First-principles data

According to HSE03, the ThCs2I6(111) surface (Fm-3m, cubic) (d_slab = 20.6 Å) has an ionization potential of 6.42 eV. According to r2SCAN+SOC, the (110) surface of TlInF3 (C2/m) (12.5 Å film) has an ionization potential of 6.05 eV. According to HSE06, the CdBe4Te5(100) surface (I-4m2, tetragonal) (d_slab = 6.1 Å) has an ionization potential of 5.24 eV. At the HSE06 level, the AuCsSe3(100) surface (C2/c, monoclinic) (d_slab = 9.1 Å) shows an ionization potential of 5.21 eV. According to LDA, a sheet of Hf3S3Se2Te (Cm) (2 layers) (remark: doubtful) has an ionization potential of 5.29 eV. At the mTASK level, the AgBS2(001) surface (P21, monoclinic) (d_slab = 14.2 Å) shows an ionization potential of 5.38 eV. At the TM level, the (11-20) surface of BaIrAlO6 (P312) (5.1 Å film) shows an ionization potential of 5.92 eV. At the PBEsol level, the ZnSr2Sb2(100) surface (Cmc21, orthorhombic) (d_slab = 6.9 Å) shows an ionization potential of 3.83 eV. At the HSE06 level, a (10-10) film of MgSc2SnO6 (about 9 Å thick (on the ordered crystal's own axes), with Al for the outermost Sc) shows an ionization potential of 6.65 eV. According to EV93, the Bi2ZnBa2(100) surface (Cmc21, orthorhombic) (d_slab = 7.3 Å) has an ionization potential of 3.01 eV. According to HISS, the calcium wolframate(100) surface (I41/amd, tetragonal) (d_slab = 11.0 Å) has an ionization potential of 9.36 eV. According to EV93, the TlSbTeO6(11-20) surface (P312, trigonal) (d_slab = 5.3 Å) has an ionization potential of 6.12 eV.